DFT-r2SCAN predicts that CsRbNa2S2 (P4mm) has a static dielectric constant of 8.4.
AM05 gives BaMgO2 (P4/nmm) a static dielectric constant of 23.8.
DFT-r2SCAN predicts that Li2Ca2Br5Cl (P1) has a static dielectric constant of 8.9.
DFT-r2SCAN predicts that K2TlCl3 (Immm) has a static dielectric constant of 9.0.
DFT-r2SCAN gives wurtzite AlN (P63mc) a static dielectric constant of 8.2. Experiment gives it a static permittivity of 8.9 (at 1 GHz).
DFT (LDA) predicts that Hf2N2Se (P-3m1) has a static dielectric constant of 23.4.
DFT-r2SCAN predicts that CsGaSe2-mC16 (constrained to the CsAlSe2 lattice) has a static dielectric constant of 8.0.
DFT-r2SCAN gives Sr2SeH2 (I4/mmm) a static dielectric constant of 12.2.